Calculated properties

| compound | system | functional | remark | Fermi contact hyperfine coupling of ⁵³Cr [MHz] | b(⁵³Cr) (hyperfine convention A∥ = a_iso + 2b) [MHz] |
|---|---|---|---|---|---|
| anatase (TiO2) | chromium substitutional on titanium, charge -1, spin 3/2, about D2d symmetry, nucleus: Cr with 6 O at 1.97 to 1.98 Å, part of the defect and with the most spin | PBEsol on HSE06 geometries | transition-metal guests' couplings missed their lab check; the orbital term is left out, and may be large | 27.4 | -0.70 |
| sinoite (Si2N2O) | chromium substitutional on silicon, charge +1, spin 1/2, about C1 symmetry, nucleus: Cr with 1 O at 1.70 Å and 3 N at 1.75 to 1.77 Å, part of the defect and with the most spin | PBEsol on HSE06 geometries | transition-metal guests' couplings missed their lab check; the orbital term is left out, and may be large | 20.5 | -20.1 |